First-principles data

Formula	Symmetry	System	Functional	Density of states N(E) averaged over approximately E_F ± 0.4 eV [states/eV per atom]
rhombohedral Au5Sn	R32	-	r²SCAN+SOC	0.274
tetragonal Hf2PtAl2	P4/mbm	Hf_Pt[0], 40-atom cell	r2SCAN meta-GGA	0.483